triclinic CdCu2GeSe2S2 in #1
functional: HSE06
remark: doubtful: it includes the strain energy of another functional's geometry
energy of mixing from Cu2CdGeSe4 and Cu2CdGeS4 in the I-4 structure: 3.914 meV/atom